DFT results

WTeO6 (space group No. 191)
functional: PBE0@PBE
calculated smallest valence-to-conduction band gap at the same k-point: 2.573 eV

CdMnOS (space group No. 59), spins up-up-down-down
functional: OFR2
net spin moment: 0.00 μB per atom

Ba2CuPd3Zn4 (space group C222)
functional: GGA-PBEsol
D(E) averaged from about 0.2 eV below to about 0.2 eV above EF: 0.462 states/eV per atom

Zr2Pt7 (space group No. 12)
functional: GGA-PBEsol
V/N: 16.5 Å3/atom

TaRh2Co (space group Ama2)
functional: AM05
remark: doubtful: it includes the strain energy of another functional's geometry
formation energy: -0.44 eV per atom

InBAs2 (space group No. 160)
functional: DFT-LDA
D(E) averaged from about 0.2 eV below to about 0.2 eV above EF: 0.069 states/eV per atom

Nb4MoSi3C8 (space group No. 156), +0.8% biaxial strain in the (0001) plane
functional: SOGGA
remark: doubtful: the average over energy may be far from the value at the Fermi level itself, and can even change the other way
D(E) averaged from about 0.4 eV below to about 0.4 eV above EF: 0.462 states/eV per atom

Nb8Re (space group No. 139)
functional: GGA-PBEsol
V/N: 17.1 Å3/atom